r2SCAN on r2SCAN+rVV10 geometries gives reacted Hf(OiPr)4 (turned into C12H29HfO4 (with H from the slab, on O)) on α-cristobalite SiO2(101) with 4.9 single silanols per nm² (coverage 0.61 per nm²) (remark: other products may be lower) a vacuum level (VL) shift due to the adsorbate, referenced to the adsorbate-free surface of -0.37 eV. r2SCAN+rVV10 gives the tetragonal (P42/nmc) phase of HfO2 doped with Y on 12.5% of cation sites, with 3.12% of the O sites vacant for charge compensation (clamped to the polar phase's (001) plane at 0% biaxial strain, in its own lowest orientation, one quasi-random Hf28Y4O62 cell) (remark: the tetragonal cell is distorted, and is tetragonal only on average) an ECN of Y of 7.3, a mean bond length at Y sites of 2.322 Å, an ECN of Hf of 6.5, a mean bond length at Hf sites of 2.127 Å, an ECN of O of 3.4 and a mean bond length at O sites of 2.145 Å. rev-vdW-DF2 predicts that Al(C2H5)Cl2 adsorbed on NiAl(110) exposing both Al and Ni atoms has a nearest surface Ni distance from adsorbate Al of 2.37 Å, a shortest bond from adsorbate Al to surface Al of 3.10 Å, a nearest surface Al distance from adsorbate Cl of 2.45 Å, an Al-C bond length of the adsorbed species of 1.97 Å, a d_C–C of the adsorbed species of 1.53 Å and an Al-Cl bond length of the adsorbed species of 2.31 Å. RPBE//rev-vdW-DF2 predicts that the Ir(111) surface step *Ir(acac)2 → *Ir(CH3C(O)CC(CH3)O)(acac) + *H (acac: acetylacetonate) has a forward activation barrier from the adsorbed reactant of 1.08 eV. ωB97M-V//ωB97X-D3(BJ) predicts that gaseous Mo(O2CH)2 (name: bis(formato)molybdenum) (remark: a ground state's spin is unsure) has a Mo 5s weight in the excess-electron MO of the rearranged anion of 48 %, a Mo 4d weight in the excess-electron MO of the rearranged anion of 43 %, an O 2p weight in the excess-electron MO of the rearranged anion of 5 % and a r.m.s. radius of the captured electron's orbital in the anion after structural rearrangement of 1.8 Å. r2SCAN+rVV10 predicts that a slab model of the orthorhombic Pca21 ZrO2 (100) surface (free-standing, 6 cation layers) (polar axis c, with 2 × (O replaced by NH) on each face per 26 Å² cell) (remark: not checked against measurements) has an average metal–oxygen bond distance for surface O bonded to 3 cations of 2.09 Å and an average Bader charge of surface O_3c of -1.33 e. PBEsol on r2SCAN+rVV10 geometries predicts that a slab model of the orthorhombic Pca21 Hf0.5Zr0.5O2 (100) surface (free-standing, 2 cation layers) (polar axis c, Hf and Zr in alternate planes, with 2 H2O taken up on each face per 26 Å² cell) (remark: the same calculation in r2SCAN+rVV10 missed its lab check; rough, as the bare film leaves this phase) has an integral adsorption energy per H2O, starting from the uncovered film (negative for exothermic uptake) of -1.218 eV. r2SCAN+rVV10//rev-vdW-DF2 predicts that HF adsorbed on Co/Si-terminated CoSi(100) (remark: the same calculation in rev-vdW-DF2 missed its lab check; the slab's lower magnetic state isn't used) has a ΔE_ads (negative for stable adsorption) of -0.40 eV. r2SCAN+rVV10 predicts that the reaction Hf(NO3)4 → HfN4O12* (with its ring open) at a full inhibitor layer of bis(dimethylamino)dimethylsilane (bound by SiMe2(NMe2)2 → SiC6H17N2* + ½ H2; 1.9 per nm²) on clean (0001) surface of ruthenium (1.57 nm² cell) (remark: the inhibitors move aside, over an unknown barrier) has an interatomic distance between the reacting nitrogen and oxygen atoms at the transition state of 1.80 Å, an interatomic distance between the reacting nitrogen and ruthenium atoms at the transition state of 2.11 Å and an interatomic distance between the reacting oxygen and ruthenium atoms at the transition state of 3.05 Å. HSE06 on r2SCAN geometries gives an O atom (bonded to 1 In, 1 Ga and 1 Zn; 2.83 Å from the defect) at an O vacancy holding one H (charge -1; as H on metal; the missing O was bonded to 2 In, 1 Ga and 1 Zn; nearest metals Zn at 1.9 Å, In at 2.0 Å, In at 2.5 Å, Ga at 2.6 Å and Zn at 3.2 Å) in amorphous indium gallium zinc oxide with an atomic ratio of In:Ga:Zn = 2:1:2 (remark: such values missed their lab check; a learned potential made the glass; metals trap two of the electrons, and in HSE06 such forms are almost never as stable as charge +1) a C_Q(¹⁷O) of 4.98 MHz. HSE gives Cu-for-Ga substitution in a freestanding monolayer of GaS (remark: the defect holds the carrier little better than the perfect sheet does; a charge is only barely stable; such values missed their lab check) a trap level Et − Ev (2+/1+) of -0.71 eV, a trap depth Ec − Et (2+/1+) of 3.95 eV and an ε(+2/+1) vs. vacuum of -7.49 eV. RPBE on r2SCAN+rVV10 geometries gives a shorted capacitor of polar (Pca21) Hf0.5Zr0.5O2 (001) between Hf(0001) electrodes (8 cation planes thick, ordered alloy, hcp Hf strained to fit the film, abrupt single-domain model, polarization counted from cubic fluorite) (remark: the same calculation in HSE06 missed its lab check; the electrode is strained by up to 5.1%) an electron SBH at the interface on the tail side of the polarization vector of 0.84 eV, an electron injection barrier at the electrode to which the polarization points of 1.22 eV, a Φp (P pointing away from the interface) of 3.32 eV and a hole Schottky barrier height with polarization pointing toward the interface of 2.95 eV. transition-state theory on ωB97M(2)//PBE0-D3(BJ) with Lindemann falloff predicts that the gas-phase reaction Co(iPr-amd)2 → CoH(iPr-amd) + CH3CH(CH3)NC(CH3)NC(CH3)CH3 (iPr-amd: N,N'-diisopropylacetamidinate) (remark: the same calculation in ωB97M-V missed its lab check on main-group rates; the saddle lies below the separated products) has a log10 k(T, p) in s⁻¹ for T = 300 °C, p = 100 Pa, bath gas N2 of -2.5. LAK ΔSCF on r2SCAN geometries gives a Zn atom (neighbours O at 1.95, 1.99, 2.01 and 2.19 Å; nearest metal Zn at 2.77 Å; 2.56 Å from the defect) at an O vacancy (charge +2; the missing O was bonded to 2 In, 1 Ga and 1 Zn; nearest metals Ga at 2.0 Å, In at 2.1 Å, In at 2.5 Å, Zn at 2.6 Å and Zn at 3.2 Å) in amorphous In-Ga-Zn oxide (In:Ga:Zn = 4:2:3) (remark: not checked against measurements; a learned potential made the glass; without the cell's charged background, about 0.2 eV higher per unit of positive charge) a Zn 2p XPS binding energy shift vs. the mean over Zn atoms in the defect-free film of 1.03 eV. HSE06-D3(BJ)//r2SCAN+rVV10 with a ωB97M-V cluster correction predicts that the etch step (*Si)SiHF2 + H2O(g) → *SiH + SiHF2(OH)(g) (H2O breaking the last Si-Si back bond) on Si(111), with one H on each top Si atom (1.15 nm² cell) (remark: r2SCAN+rVV10 missed its lab check on barriers) has an activation barrier relative to the adsorbed reactants of 1.37 eV, a TS energy relative to isolated reactants of 1.17 eV, an activation energy of the reverse reaction starting from the adsorbed products of 2.37 eV and an overall activation energy (maximum energy rise from any state to any later state, desorption included) of 1.37 eV. ωB97X-D3(BJ) gives gaseous IrF4 (name: iridium tetrafluoride) a ZPE of 0.246 eV, a smallest harmonic wavenumber of 125 1/cm and a highest harmonic vibrational frequency of 735 1/cm. LAK on r2SCAN geometries gives a Ga atom (bonded to 4 O; to 5 O without the defect; 2.28 Å from the defect) at an O vacancy (charge +2; the missing O was bonded to 1 In, 2 Ga and 1 Zn; nearest metals Ga at 2.1 Å, In at 2.2 Å, Ga at 2.3 Å, Zn at 2.4 Å and Ga at 3.6 Å) in amorphous InGaZnO4 cooled from the melt at 270 K/ps (remark: such values missed their lab check; a learned potential made the glass; the sign means little, as η is near 1) a ⁷¹Ga quadrupole coupling constant (C_Q) of 17.4 MHz. optB88-vdW//rev-vdW-DF2 gives Al(C2H5)2F_ads → Al(C2H5)2_ads + F_ads on aluminum-terminated Al3Ti(110) (remark: this method puts whole depositions too far uphill) a reaction energy at infinite separation of the adsorbed species of 0.30 eV. ωB97M-V//r2SCAN+rVV10 gives the reaction SiH2(g) + H* → SiH3* (insertion in a surface bond) at a surface Si atom on H-covered 4H-SiC(11-20) (1.07 nm² cell) (remark: not checked against measurements; a structure isn't fully relaxed) an adsorption energy before reaction, E(adsorbed) − E(separated) of -0.86 eV and an overall reaction energy, from the separated reactants to the product of -2.36 eV. r2SCAN+rVV10 predicts that hydroxylated rutile SnO2(110), with 4.7 terminal OH and 4.7 bridging OH per nm² (remark: a thin slab's edges, which may be those of its other face) has a valence-band maximum (VBM) referenced to the vacuum level of -7.49 eV and an energy of the bottom of the conduction band, with the vacuum level as zero of -5.21 eV. HSE predicts that a missing O atom (VO) in tetragonal HfSiO4 in I41/amd, #141 (charge -1, spin 1/2, about Cs symmetry, nucleus: Si with 4 O at 1.59 to 1.64 Å, 3.16 Å from the atom with the most spin) (remark: this charge is never the stable one; the isotropic part lacks core polarization) has an isotropic HFCC of ²⁹Si of -25.6 MHz and a ²⁹Si anisotropic hyperfine parameter b (with A∥ = a + 2b) of -1.81 MHz. harmonic transition-state theory on optB88-vdW//rev-vdW-DF2 predicts that the reaction Br2* → 2 Br* on Si-terminated TaSi2(10-12) (remark: the same calculation in rev-vdW-DF2 missed its lab check on barriers; the saddle is mainly another motion than the bond's breaking; a reactant or product has no intact minimum) has a log10 of the reverse rate constant in s⁻¹ at 300 °C, per site at unit coverages of -12.8. HSE06 on r2SCAN+rVV10 geometries predicts that wurtzite Ga0.75Sc0.25N with Al on 16.7% of the cation sites (stress-free, one quasi-random Ga28Sc12Al8N48 cell) (remark: this method missed its lab check) has a calculated bandgap (counting any defect levels) of 3.97 eV. r²SCAN predicts that an O atom (neighbours Zn at 1.88 Å (which has 3 O), Zn at 1.95 Å (4 O), In at 2.17 Å (6 O); H at 2.28 Å; 2.28 Å from the defect) with the most spin in its sphere at interstitial H (charge 0; as H on metal; nearest metals Zn at 1.7 Å, Zn at 2.0 Å, Ga at 2.6 Å, Ga at 3.3 Å and In at 3.3 Å) in amorphous indium gallium zinc oxide with an atomic ratio of In:Ga:Zn = 1:1:2 (remark: a learned potential made the glass; the structure isn't a minimum in HSE06; this form is never the stable one in HSE06) has a ¹⁷O Fermi contact term of -38.0 MHz, a principal ¹⁷O hyperfine coupling constant of smallest magnitude of 12.0 MHz, an intermediate-magnitude principal value of the ¹⁷O hyperfine tensor of 12.0 MHz and a largest-magnitude principal value of the ¹⁷O hyperfine tensor of -137 MHz. r²SCAN predicts that Si-terminated C49 ZrSi2(110) with a flat, clean surface (cut with its top layer 0.37 Å above the next (Si) layer, primitive surface cell) (remark: not checked against measurements) has a proportion of electrons scattered into another band on reflection of 0.22. r2SCAN+rVV10 on rescaled r2SCAN geometries gives C interstitial migration in cubic Rh in Fm-3m, #225 (remark: the same calculation in r2SCAN missed its lab check on diffusivities) a migration energy for three-dimensional diffusion excluding zero-point energy of 1.68 eV and a ZPE-corrected 3D migration barrier (ZPE from r2SCAN) of 1.67 eV. detailed balance with unit sticking on rev-vdW-DF2 gives CH3NC(CH3)NCH2 adsorbed on Al3Sc(111) exposing both Al and Sc atoms (remark: this method missed its lab check on binding energies) a log10(k_des/s⁻¹) at 200 °C of -13.4, a log10(k_des/s⁻¹) at 300 °C of -7.8 and a log10(k_des/s⁻¹) at 400 °C of -3.9. transition-state theory on optB88-vdW//r2SCAN+rVV10 predicts that the reaction Hf(NMe2)4 → Hf(NMe2)3* + NMe2* (Hf(NMe2)4 = tetrakis(dimethylamido)hafnium) at a full inhibitor layer of (dimethylamino)trimethylsilane (bound by SiMe3(NMe2) + H* → SiC3H9* + C2H7N; 2.7 per nm²), less one molecule per cell, on amorphous MoO3 with 4.1 × 10¹⁴ OH/cm² (model of Mo native oxide) (1.46 nm² cell, gas at 10 Pa) (remark: not checked against measurements; from a constrained structure, not a true saddle; its electronic state is in doubt; one patch of a glass that a learned potential made; the product can fall back, so it assumes a further step that takes 1 s; with estimated vibrations) has a log10 of the net rate per site in s⁻¹ at 150 °C, ignoring competing reactions of -4.6, a log10 of the net rate per site in s⁻¹ at 250 °C, ignoring competing reactions of -4.3 and a log10 of the net rate per site in s⁻¹ at 350 °C, ignoring competing reactions of -6.1. PBEsol ΔSCF on r2SCAN+rVV10 geometries predicts that a C atom (in C2H6ClSi; bonded to 3 H and Si; one of 2 alike) of reacted SiMe2Cl2 (split into C2H6ClSi (on O) and Cl (with no bond to the surface)) on am-Al2O3 with a surface OH concentration of 7.2 per nm² (coverage 0.90 per nm²) (remark: its lab check passed, but had no case like this; one small patch, and a learned potential made the glass; the surface is metastable, as it has a lower form; other products may be lower) has a BE(C 1s) relative to E_vac of the surface prior to adsorption (single-line experimental calibration) of 289.14 eV. HSE06 on r2SCAN geometries gives Mo_i in amorphous Zr2Al2O7 (charge +4, Fermi level at mid-gap, mean over cells' lowest sites) (remark: not checked against measurements; a learned potential made the glass) an insertion energy relative to an isolated Mo atom of -5.07 eV. r²SCAN predicts that an O atom (bonded to 3 In; to 4 In without the defect; 2.98 Å from the defect) at an O vacancy (charge +2; the missing O was bonded to 3 In and 1 Zn; nearest metals Zn at 2.1 Å, In at 2.2 Å, In at 2.8 Å, In at 2.9 Å and Ga at 3.1 Å) in amorphous In-Ga-Zn oxide (In:Ga:Zn = 2:1:1) (remark: such values missed their lab check; a learned potential made the glass; includes a lasting rearrangement of the glass) has a C_Q(¹⁷O) of 5.67 MHz and an asymmetry ηQ of the quadrupole coupling tensor of 0.18. PBE0-D3(BJ) on r2SCAN+rVV10 geometries gives the reaction Si-H + NH3 → Si-NH2 + H2 of one molecule with one Si-H bond in hydrogenated amorphous silicon carbide (SiC:H) with 42% H (modelled as Si40C44H60) (lowest found in a search over such bonds) (remark: barely checked against measurements; the glass is a bond-switching model; probably about 0.2 eV too low, to judge by coupled cluster on molecules) a reaction barrier measured from the free molecule and the empty glass of 1.03 eV.